Computed values

Calculations on Mn₁₄CoGe (Pm3̄m) with r2SCAN yield a B0 of 84 GPa.
Calculations on Fe₈Ti₃O₁₆ (P2/m) with r²SCAN+U yield a V/N of 11.3 Å³/atom.
With r²SCAN+U, we obtain for Mn2IrO6 (P-31m) a theoretical density of 7.68 g/cc, an E_hull (compound itself excluded from the hull) of 42 meV per atom and a total DOS at the Fermi energy of 0.17 per eV per atom.
Calculations on LuIrO₄ (Cmmm) (NM calculation) with r2SCAN yield a computed energy band gap of 0.00 eV.
With r²SCAN+U, we obtain for SrV₂O₅ (C2/c) a maximum magnetic moment on an individual atom of 1.46 Bohr magnetons, a saturation magnetization of 0.00 T and an energy advantage of parallel spin alignment over the best alternative arrangement of -2 meV per magnetic atom.
Calculations on the (001) facet of TiCrMnC (P4/nmm) with PBEsol yield an electron work function of 4.14 eV.
Calculations on Cu3GeO5 (P2/m) with r2SCAN yield a V/N of 10.2 Å³/atom.
Calculations on CsPO₃ (P2₁2₁2₁) with r²SCAN0 yield a computed energy band gap of 8.33 eV.
Calculations on BiCo₂GaO₅ (Cmcm) with HSE06+D3 yield a net magnetic moment μ of 0.00 μB/atom.
With r2SCAN, we obtain for Sr₃SiO₅ (P4/ncc) a B0 of 63 GPa.
Calculations on Y₂PtO₅ (Cc) with r2SCAN yield a net magnetic moment μ of 0.00 μB/atom.
Calculations on Zr₃NS₄O₁₇F₅ (P1) with QSGW with the vertex yield a bandgap Eg (QSGW + vertex) of 6.69 eV and a vertex-corrected QSGW direct band gap of 6.73 eV.
Calculations on Co₈NiGe (Cmmm) with r2SCAN yield a net magnetic moment μ of 1.45 μB/atom.
Calculations on ordered LaMn₂Ge₀.₅Si₀.₅C (Amm2) with r2SCAN yield a theoretical density of 6.26 g/cc, an E_hull (compound itself excluded from the hull) of 54 meV per atom, a cohesive energy of 4.85 eV per atom and a total DOS at the Fermi energy of 0.45 per eV per atom.
Calculations on Ga4O3 (C2/c) with r2SCAN yield a net magnetic moment μ of 0.00 μB/atom.
With r2SCAN, we obtain for Mo3C2 (R-3c) a theoretical density of 8.86 g/cc, an E_hull (compound itself excluded from the hull) of 75 meV per atom, a cohesive energy of 6.49 eV per atom and a total DOS at the Fermi energy of 0.75 per eV per atom.
Calculations on Cu₂ZnMn(AsO₄)₂ (Pmma) with r²SCAN+U yield a V/N of 11.4 Å³/atom.
With r²SCAN+rVV10, we obtain for Cr₄Sb₂P₃ (P2₁/m) a V/N of 17.2 Å³/atom.
Calculations on MgSn₂₄S₅₃ (Cm) with r²SCAN+rVV10 yield a computed band gap Eg of an isolated single layer of 1.68 eV.
With r2SCAN, we obtain for Co₂NiCu₆ (P3̄m1) a formation energy of 0.04 eV per atom.
Calculations on KBaSb (F4̄3m) with r2SCAN yield a formation energy of -0.98 eV per atom.
Calculations on YMn₂GeSi (I4mm) with r2SCAN yield a V/N of 17.4 Å³/atom.
Calculations on YMo4N5 (Pmc21) with r2SCAN yield a V/N of 12.1 Å³/atom.
Calculations on Cu₃VS₃ (Imm2) with r²SCAN+rVV10 yield a theoretical density of 4.83 g/cc, an E_hull (compound itself excluded from the hull) of 179 meV per atom, a cohesive energy of 4.28 eV per atom and a total DOS at the Fermi energy of 0.29 per eV per atom.